Compound  Space group  Case  Functional  Result
Hf1 N6 Nb3 V2  P3m1, no. 156  neutral vanadium vacancy (site 1 of 2), 48-site supercell  HSE12s  density of states N(E) averaged over approximately EF ± 0.4 eV 0.274 states/eV per atom
Ge1 La1 Se1 Y1  R3m, no. 160  P substituting for Ge, site fraction 1/7  vdW-DF3-opt2  density of states N(E) averaged over approximately EF ± 0.4 eV 0.246 states/eV per atom
In1 Ti2  Cmcm, no. 63  Ga substituting for In, site fraction 1/12  HISS  density of states N(E) averaged over approximately EF ± 0.4 eV 0.526 states/eV per atom
Al1 Au3 Ca2 Ga4  C222, no. 21  Sn substituting for Ga (site 2 of 3), site fraction 1/12  HSE06  density of states N(E) averaged over approximately EF ± 0.4 eV 0.335 states/eV per atom
L12 PtNi3  Pm-3m  -  LDA (VWN)  density of states N(E) averaged over approximately EF ± 0.4 eV 1.640 states/eV per atom; spin polarization near the Fermi level -43.30 %; highest spin magnetic moment among all atomic sites 0.644 Bohr magnetons
Hf1 P6 Y5  C2/m, no. 12  -  PBEsol  density of states N(E) averaged over approximately EF ± 0.4 eV 0.192 states/eV per atom
TiAl2  Cmmm  Cu substituting for Al (site 3 of 3), 1 in 24  r²SCAN  density of states N(E) averaged over approximately EF ± 0.4 eV 0.473 states/eV per atom
B2 nickel monoaluminide  Pm3̄m, no. 221  -  SOGGA  density of states N(E) averaged over approximately EF ± 0.4 eV 0.448 states/eV per atom
Bi1 Cu7 O12  Im3̄, no. 204  neutral Bi-on-Cu antisite defect (4-fold site), 40-site supercell  r²SCAN  density of states N(E) averaged over approximately EF ± 0.4 eV 0.349 states/eV per atom
Ir3 V1  P6₃/mmc, no. 194  -  r²SCAN  density of states N(E) averaged over approximately EF ± 0.4 eV 0.451 states/eV per atom; G_VRH 204.3 GPa; Young's modulus (Voigt–Reuss–Hill average) 513.0 GPa; elastic stiffness constant C11 650.7 GPa; elastic stiffness constant C12 199.5 GPa; elastic stiffness constant C13 187.9 GPa
rock-salt InAs  Fm-3m  neutral Fe interstitial, 32-atom cell  r²SCAN  density of states N(E) averaged over approximately EF ± 0.4 eV 0.435 states/eV per atom; spin polarization near the Fermi level 6.57 %; total spin magnetic moment of the cell 3.669 Bohr magnetons; highest spin magnetic moment among all atomic sites 2.760 Bohr magnetons
Au6 Cu1 In2  P4₂/mnm, no. 136  -  HSE06  density of states N(E) averaged over approximately EF ± 0.4 eV 0.206 states/eV per atom
Ge2 La2 Sn1  P4/mbm, no. 127  neutral La-on-Sn antisite defect, 30-site supercell  PBEsol  density of states N(E) averaged over approximately EF ± 0.4 eV 0.531 states/eV per atom
W9Sn2Pt16  C2/m  middle pair  r²SCAN  density of states N(E) averaged over approximately EF ± 0.4 eV 0.598 states/eV per atom; E(pair) − E(isolated defects) 0.079 eV
Au1 Sb3 Sn4  Pmn2₁, no. 31  neutral Au-on-Sn antisite defect (site 1 of 3), 32-site supercell  PBEsol  density of states N(E) averaged over approximately EF ± 0.4 eV 0.254 states/eV per atom
Al1 Ba1 Sr1 Zn1  R3m, no. 160  -  r²SCAN  density of states N(E) averaged over approximately EF ± 0.4 eV 0.892 states/eV per atom